Simulation summary

Calculations on Cs2LiV3F12 in R-3 with r2SCAN+U yield an electron DOS effective mass of 15 m0, a N<sub>C</sub> (300 K) of 1.5e+21 cm^-3, an energy offset of the next same-spin conduction band of 0.01 eV, a separation between E<sub>c</sub>↑ and E<sub>c</sub>↓ of 1.23 eV, a hole effective mass of 36 m0 and a density of states effective mass of holes of 9.6 m0. Calculations on CeBr2 in R3m with r2SCAN+rVV10 yield an electron DOS effective mass of 19 m0, a N<sub>C</sub> (300 K) of 2e+21 cm^-3, an energy offset of the next same-spin conduction band of 0.07 eV, a separation between E<sub>c</sub>↑ and E<sub>c</sub>↓ of 0.36 eV, a hole effective mass of 2.3 m0 and a density of states effective mass of holes of 3.5 m0. Calculations on Gd<sub>4</sub>Si<sub>3</sub>S<sub>12</sub> in R3c with r²SCAN yield an electron DOS effective mass of 17 m0, a N<sub>C</sub> (300 K) of 1.7e+21 cm^-3, an energy offset of the next same-spin conduction band of 0.03 eV, a hole effective mass of 2.5 m0, a density of states effective mass of holes of 3.7 m0 and a hole effective density of states (Nv) at 300 K of 1.8e+20 cm^-3. With r2SCAN+rVV10, we obtain for C<sub>10</sub>H<sub>14</sub>O<sub>4</sub> in C2 an electron DOS effective mass of 5.0 m0, a N<sub>C</sub> (300 K) of 2.8e+20 cm^-3, an energy offset of the second conduction band from the first of 0.02 eV, a hole effective mass of 7.4 m0, a density of states effective mass of holes of 11 m0 and a hole effective density of states (Nv) at 300 K of 9e+20 cm^-3. Calculations on C<sub>18</sub>H<sub>20</sub>Au<sub>2</sub>N<sub>8</sub> in P-1 with r2SCAN+rVV10 yield an electron DOS effective mass of 4.4 m0, a N<sub>C</sub> (300 K) of 2.4e+20 cm^-3, an energy offset of the second conduction band from the first of 0.85 eV, a hole effective mass of 10 m0, a density of states effective mass of holes of 10 m0 and a hole effective density of states (Nv) at 300 K of 8.1e+20 cm^-3. Calculations on Bi<sub>7</sub>Ti<sub>4</sub>TaO<sub>21</sub> in C2 with r²SCAN yield an electron DOS effective mass of 2.0 m0, a N<sub>C</sub> (300 K) of 7.2e+19 cm^-3, an energy offset of the second conduction band from the first of 0.00 eV, a hole effective mass of 4.9 m0, a density of states effective mass of holes of 8.8 m0 and a hole effective density of states (Nv) at 300 K of 6.5e+20 cm^-3. Calculations on TlAgSrF6 in P42nm with r²SCAN yield an electron DOS effective mass of 0.64 m0, a N<sub>C</sub> (300 K) of 1.3e+19 cm^-3, an energy offset of the second conduction band from the first of 0.73 eV, a hole effective mass of 5.0 m0, a density of states effective mass of holes of 22 m0 and a hole effective density of states (Nv) at 300 K of 2.7e+21 cm^-3. Calculations on CsNaMg<sub>2</sub>Bi<sub>2</sub> in P4mm with r2SCAN+rVV10 yield an electron DOS effective mass of 0.10 m0, a N<sub>C</sub> (300 K) of 8.2e+17 cm^-3, an energy offset of the second conduction band from the first of 0.97 eV, a hole effective mass of 0.49 m0, a density of states effective mass of holes of 2.5 m0 and a hole effective density of states (Nv) at 300 K of 1e+20 cm^-3. With r²SCAN, we obtain for defect chalcopyrite HgAl<sub>2</sub>S<sub>4</sub> an electron DOS effective mass of 0.29 m0, a N<sub>C</sub> (300 K) of 4e+18 cm^-3, an energy offset of the second conduction band from the first of 1.47 eV, a hole effective mass of 2.3 m0, a density of states effective mass of holes of 6.7 m0 and a hole effective density of states (Nv) at 300 K of 4.3e+20 cm^-3. Calculations on orthorhombic magnesium silicon nitride in Pna2<sub>1</sub> with r²SCAN yield an electron DOS effective mass of 0.36 m0, a N<sub>C</sub> (300 K) of 5.5e+18 cm^-3, an energy offset of the second conduction band from the first of 1.08 eV, a hole effective mass of 1.6 m0, a density of states effective mass of holes of 3.1 m0 and a hole effective density of states (Nv) at 300 K of 1.4e+20 cm^-3. With r2SCAN+rVV10, we obtain for C<sub>12</sub>H<sub>16</sub>K<sub>2</sub>N<sub>12</sub>O<sub>16</sub>Zn in C2/m an electron DOS effective mass of 4.3 m0, a N<sub>C</sub> (300 K) of 2.2e+20 cm^-3, an energy offset of the second conduction band from the first of 0.04 eV, a hole effective mass of 13 m0, a density of states effective mass of holes of 11 m0 and a hole effective density of states (Nv) at 300 K of 9.3e+20 cm^-3. Calculations on Li2CeAlH8 in No. 2 with r²SCAN yield an electron DOS effective mass of 13 m0, a N<sub>C</sub> (300 K) of 1.1e+21 cm^-3, an energy offset of the next same-spin conduction band of 0.00 eV, a separation between E<sub>c</sub>↑ and E<sub>c</sub>↓ of 0.25 eV, a density of states effective mass of holes of 23 m0 and a hole effective density of states (Nv) at 300 K of 2.7e+21 cm^-3. With r²SCAN, we obtain for YZnAsO in P4/nmm an electron DOS effective mass of 1.7 m0, a N<sub>C</sub> (300 K) of 5.7e+19 cm^-3, an energy offset of the second conduction band from the first of 0.00 eV, a hole effective mass of 0.40 m0, a density of states effective mass of holes of 2.8 m0 and a hole effective density of states (Nv) at 300 K of 1.2e+20 cm^-3. With r2SCAN+rVV10, we obtain for CsZnScTe<sub>2</sub>Se in Cmcm an electron DOS effective mass of 1.2 m0, a N<sub>C</sub> (300 K) of 3.5e+19 cm^-3, an energy offset of the second conduction band from the first of 0.07 eV, a hole effective mass of 0.43 m0, a density of states effective mass of holes of 0.92 m0 and a hole effective density of states (Nv) at 300 K of 2.2e+19 cm^-3. Calculations on Cs<sub>5</sub>Rb<sub>3</sub>Cl<sub>8</sub> in R-3m with r2SCAN+rVV10 yield an electron DOS effective mass of 0.42 m0, a N<sub>C</sub> (300 K) of 6.9e+18 cm^-3, an energy offset of the second conduction band from the first of 0.39 eV, a hole effective mass of 2.4 m0, a density of states effective mass of holes of 14 m0 and a hole effective density of states (Nv) at 300 K of 1.3e+21 cm^-3. Calculations on Mn5O8 in R-3m with r2SCAN+U yield an electron DOS effective mass of 2.8 m0, a N<sub>C</sub> (300 K) of 1.2e+20 cm^-3, an energy offset of the next same-spin conduction band of 0.04 eV, a separation between E<sub>c</sub>↑ and E<sub>c</sub>↓ of 0.57 eV, a hole effective mass of 1.4 m0 and a density of states effective mass of holes of 2.0 m0. With r²SCAN, we obtain for SrSiN2 in C2/c an electron DOS effective mass of 0.62 m0, a N<sub>C</sub> (300 K) of 1.2e+19 cm^-3, an energy offset of the second conduction band from the first of 0.49 eV, a hole effective mass of 4.0 m0, a density of states effective mass of holes of 5.1 m0 and a hole effective density of states (Nv) at 300 K of 2.9e+20 cm^-3. With r2SCAN+rVV10, we obtain for C2H10CeCl3O3 in P-1 an electron DOS effective mass of 29 m0, a N<sub>C</sub> (300 K) of 4e+21 cm^-3, an energy offset of the next same-spin conduction band of 0.00 eV, a separation between E<sub>c</sub>↑ and E<sub>c</sub>↓ of 0.87 eV, a density of states effective mass of holes of 18 m0 and a hole effective density of states (Nv) at 300 K of 2e+21 cm^-3. Calculations on AcCoF<sub>6</sub> in C2/m with r2SCAN+U yield an electron DOS effective mass of 22 m0, a N<sub>C</sub> (300 K) of 2.5e+21 cm^-3, an energy offset of the next same-spin conduction band of 0.00 eV, a hole effective mass of 19 m0, a density of states effective mass of holes of 14 m0 and a hole effective density of states (Nv) at 300 K of 1.3e+21 cm^-3. Calculations on C<sub>14</sub>H<sub>28</sub>CoN<sub>2</sub>O<sub>12</sub> in P-1 with r2SCAN+U+rVV10 yield an electron DOS effective mass of 6.2 m0, a N<sub>C</sub> (300 K) of 3.9e+20 cm^-3, an energy offset of the next same-spin conduction band of 1.13 eV, a separation between E<sub>c</sub>↑ and E<sub>c</sub>↓ of 0.02 eV, a hole effective mass of 19 m0 and a density of states effective mass of holes of 6.1 m0. With r²SCAN, we obtain for Mg<sub>6</sub>GeO<sub>8</sub> in Fm-3m an electron DOS effective mass of 0.38 m0, a N<sub>C</sub> (300 K) of 5.8e+18 cm^-3, an energy offset of the second conduction band from the first of 2.98 eV, a hole effective mass of 3.3 m0, a density of states effective mass of holes of 12 m0 and a hole effective density of states (Nv) at 300 K of 1.1e+21 cm^-3. With r2SCAN+U+rVV10, we obtain for Mn<sub>2</sub>PtBr<sub>8</sub> in C2/m an electron DOS effective mass of 9.5 m0, a N<sub>C</sub> (300 K) of 7.3e+20 cm^-3, an energy offset of the next same-spin conduction band of 0.00 eV, a hole effective mass of 4.1 m0, a density of states effective mass of holes of 6.1 m0 and a hole effective density of states (Nv) at 300 K of 3.7e+20 cm^-3. With r2SCAN+rVV10, we obtain for C<sub>4</sub>H<sub>2</sub>N<sub>2</sub>O<sub>4</sub> in P2<sub>1</sub>2<sub>1</sub>2<sub>1</sub> an electron DOS effective mass of 9.0 m0, a N<sub>C</sub> (300 K) of 6.8e+20 cm^-3, an energy offset of the second conduction band from the first of 0.00 eV, a hole effective mass of 5.0 m0, a density of states effective mass of holes of 4.2 m0 and a hole effective density of states (Nv) at 300 K of 2.1e+20 cm^-3. With r2SCAN+rVV10, we obtain for TlTbCdCl<sub>6</sub> in P-31c an electron DOS effective mass of 0.80 m0, a N<sub>C</sub> (300 K) of 1.8e+19 cm^-3, an energy offset of the second conduction band from the first of 0.08 eV, a hole effective mass of 1.4 m0, a density of states effective mass of holes of 2.2 m0 and a hole effective density of states (Nv) at 300 K of 8.2e+19 cm^-3.